formula  symmetry  system  functional  remark  result
Zr4NiSi4  C2/m, no. 12  neutral Si vacancy (9-fold site), 27-atom cell  LDA  doubtful: the average over energy may be far from the value at the Fermi level itself, and can even change the other way  near-Fermi-level density of states (DOS, window half-width ≈ 0.4 eV) 0.596 states/eV per atom
ordered CdS0.5Se0.5  P3m1, no. 156  (11-20) slab, 4.2 Å film  HSE06@PBE  -  computed E_g (direct) 3.113 eV
NiAl7  Fm-3m, no. 225  neutral Ni vacancy, 64-atom cell  PBEsol  doubtful  near-Fermi-level density of states (DOS, window half-width ≈ 0.4 eV) 0.453 states/eV per atom
K2ThSnSe4  P2/m, no. 10  -  HSE06  -  computed largest spacing between adjacent energy levels near the Fermi level 1.766 eV; computed energy gap between occupied and unoccupied states 1.766 eV
Pd2In3  P-3m1, no. 164  Nb substituting for Pd, 1 in 12  HSE06  doubtful  ΔE_sub 2.88 eV
BaInAs  Pnma, no. 62  (100) slab, 7.8 Å film  r²SCAN  doubtful  near-Fermi-level density of states (DOS, window half-width ≈ 0.2 eV) 0.366 states/eV per atom
Ti5Se4  I4/m, no. 87  -  HSEsol  -  computed band gap E_g 0.00 eV
Ti6Bi2N  P-3m1  neutral H interstitial, 27-atom cell  r²SCAN  -  largest host-atom relaxation distance 0.030 Å
Cd4SnS5  I4/mmm, no. 139  -  SOGGA  -  near-Fermi-level density of states (DOS, window half-width ≈ 0.2 eV) 0.118 states/eV per atom
Pt2Cu3  Pm, no. 6  -  r²SCAN  -  a 6.442 Å; cell parameter along the b axis 2.706 Å; lattice constant c 7.787 Å
Zr3Zn2O  P4132  (001) surface, 5.4 Å film  r²SCAN  -  surface energy σ 1.81 J/m²
CuPbF6  P-1, no. 2  Au substituting for Cu, 1 in 4  r²SCAN  -  ΔE_sub 3.13 eV
TaS2  R-3m  In substituting for Ta, 1 in 8  r2SCAN+D3(BJ)  -  a 3.427 Å; lattice constant c 35.70 Å; ⟨d_NN⟩ (dopant site, 6-fold coordination) 2.555 Å; relative variation of the volume per atom 2.954 %
CuSe2Br  P2_1/c, no. 14  -  SOGGA11-X  -  computed largest spacing between adjacent energy levels near the Fermi level 3.374 eV; computed energy gap between occupied and unoccupied states 3.374 eV
silicon(IV) oxide  C2/m, no. 12  Mg substituting for Si (site 1 of 2), 1 in 12  r²SCAN  -  a 11.97 Å; cell parameter along the b axis 9.005 Å; lattice constant c 4.867 Å; ⟨d_NN⟩ (dopant site, 4-fold coordination) 1.897 Å; relative variation of the volume per atom 2.911 %
cubic perovskite BaNbO3  -  Ta substituting for Nb, 1 in 8  PET-OMat-S (machine-learned potential)  -  ΔE_sub -0.62 eV
CsAuSe3  C2/c, no. 15  (110) slab, 11.0 Å film  r2SCAN+rVV10  -  surface energy σ 0.27 J/m²
KNaLaNbO5  P4/nmm, no. 129  Hf substituting for Nb, 1 in 4  r²SCAN  -  computed largest spacing between adjacent energy levels near the Fermi level 4.125 eV; computed energy gap between occupied and unoccupied states 0.000 eV
Cd5Zn2S7  P1, no. 1  Hg substituting for Cd (site 5 of 5), 1 in 10  PBEsol  -  ΔE_sub 0.90 eV
SnN2  Pa-3, no. 205  -  r²SCAN  -  computed E_g (direct) 1.827 eV
VCo3Ga2  P4/mmm, no. 123  (101) slab, 10.4 Å film  PBEsol  -  near-Fermi-level density of states (DOS, window half-width ≈ 0.2 eV) 0.727 states/eV per atom
Pb6Sn2Se2AsTe5  Cm, no. 8  far pair  PBEsol  doubtful  pair binding energy (negative = bound) -0.108 eV
Ba2PdSn6  P-3m1  (10-10) surface, 17.8 Å film  PBEsol  -  E_vac − E_F 2.97 eV
Cs2PtHgBr6  I4/mmm, no. 139  (100) slab, 3.9 Å film  HSE06  -  computed band gap E_g 2.50 eV
MgHfPt2Sb2  I-42d, no. 122  (110) slab, 4.5 Å film  HISS  doubtful: it includes the strain energy of another functional's geometry  surface energy σ 1.33 J/m²
Ag2In  Pnma, no. 62  (010) slab, 8.4 Å film  r²SCAN  -  average nearest-neighbour interatomic distance 2.907 Å; film thickness (nucleus to nucleus) 6.873 Å; shortest nearest-neighbor distance 2.896 Å
MgLaRhSi2  I-4m2, no. 119  -  vdW-DF3-opt1  -  near-Fermi-level density of states (DOS, window half-width ≈ 0.2 eV) 0.424 states/eV per atom
MgV6P4  P-6m2, no. 187  Sb substituting for P (6-fold site), 1 in 12  HSE06  -  near-Fermi-level density of states (DOS, window half-width ≈ 0.4 eV) 0.527 states/eV per atom
CaAu5Al  I-4m2  -  r²SCAN  -  a 7.083 Å; lattice constant c 5.286 Å; crystallographic density D_x 13.17 g/cm3; average nearest-neighbour interatomic distance 2.791 Å; average bond length from Al to its 10 closest atoms 2.832 Å
ordered Hf0.5Ti0.5O2  P-42_1m, no. 113  N substituting for O (next to 2 Hf and 1 Ti), 1 in 16  AM05  -  net spin magnetization integrated over the cell 1 μ_B; largest atomic spin magnetic moment 0.700 μ_B
In2Ga3AsSb4  R3m, no. 160  (11-20) slab, 6.6 Å film  r2SCAN+D3(BJ)  doubtful: it includes the strain energy of another functional's geometry  surface energy σ 0.65 J/m²
SrPtAu11  P-1, no. 2  neutral H interstitial, 26-atom cell  r²SCAN  -  near-Fermi-level density of states (DOS, window half-width ≈ 0.4 eV) 0.248 states/eV per atom